Calculated properties

- Sr2UCu2S5 in C2/m, +3% uniaxial strain along [001]: DFT-PBEsol magnetic moment per atom 0.20 μB/atom
- tetracobalt nitride in Pm-3m, uniaxial strain ∥ [001]: -2%: AM05+SOC magnetic moment per atom 1.22 μB/atom
- CrPdP in P-62m, 120° magnetic order: DFT (LDA) magnetic moment per atom 0.00 μB/atom
- Mn<sub>2</sub>Ga<sub>2</sub>Si in P-3m1, -2% equibiaxial strain in (0001): DFT-PBEsol magnetic moment per atom 0.67 μB/atom
- Mn<sub>2</sub>Co<sub>3</sub>Si in P6<sub>3</sub>/mmc: SOGGA magnetic moment per atom 1.53 μB/atom
- TaCr<sub>3</sub>S<sub>8</sub> in R-3m, 120° magnetic order: DFT-PBEsol magnetic moment per atom 0.00 μB/atom
- CoPt in R-3m, at 10 gigapascals: DFT-r2SCAN magnetic moment per atom 1.09 μB/atom [lab value: CoPt (L1_0, P4/mmm) at ambient pressure: saturation moment per atom 0.95 μB (sample only partially ordered, neutron diffraction)]
- monoclinic BaFeSeO₆ in C2, up-up-down-down antiferromagnetic order: DFT-r2SCAN magnetic moment per atom 0.00 μB/atom
- LiCr11O17 in R3m: PBE+U magnetic moment per atom 1.14 μB/atom
- Lu<sub>2</sub>VNiO<sub>6</sub> in R-3, with the lattice vectors of La<sub>2</sub>VNiO<sub>6</sub>: DFT-PBEsol (remark: doubtful) magnetic moment per atom 0.10 μB/atom
- YCuF<sub>6</sub> in R-3: DFT-HSE06 (remark: doubtful: it relaxed to a cell whose proportions differ from the given one's by over 8%) magnetic moment per atom 0.25 μB/atom
- K<sub>2</sub>NaUF<sub>6</sub> in Fm-3m: DFT-r2SCAN magnetic moment per atom 0.29 μB/atom
- Mg2RuFeO6 in R3, R3 order with 54% unlike pairs: DFT-r2SCAN (remark: doubtful) magnetic moment per atom 0.80 μB/atom
- UNTe in P4/nmm: LDA (VWN) magnetic moment per atom 0.33 μB/atom
- BaLaFeSnO6 in Pc: DFT-PBEsol (remark: not the ground state) magnetic moment per atom 0.50 μB/atom
- CoCu2Al4 in R-3m: DFT-HSE06 magnetic moment per atom 0.27 μB/atom